Calculations on the reaction HBr(g) → HBr(surface, split or whole) on initially clean TiO2-terminated tetragonal SrTiO3(001) slab with 5.0 HBr per square nanometre adsorbed (cell area 1.21 nm²) with RPBE//r2SCAN+rVV10 (remark: not checked against measurements; a rebuilt layer, which a real surface needn't reach) yield a cumulative average reaction energy up to this coverage, starting from zero of -1.01 eV and an average reaction energy from 2.5 per nm² to this coverage of -0.80 eV.
With r2SCAN+rVV10, we obtain for the reaction H(surface) + 1/2 F2(g) → F(surface) + 1/2 H2(g) on Ge(100)-(2×1), with one H on each dimer atom, after replacing 3.1 H per nm² by F (1.28 nm² cell) (remark: this method missed its lab check on metals) a cumulative average reaction energy up to this coverage, starting from zero of -3.18 eV.
Calculations on the reaction Br(surface) + 1/2 F2(g) → F(surface) + 1/2 Br2(g) on Si(100)-(2×1) passivated with one Br per dimer atom, in which 6.8 Br/nm² have been swapped for F (cell area 1.18 nm²) with HSE06//r2SCAN+rVV10 (remark: r2SCAN+rVV10 missed its lab check on metals) yield a cumulative average reaction energy up to this coverage, starting from zero of -2.53 eV.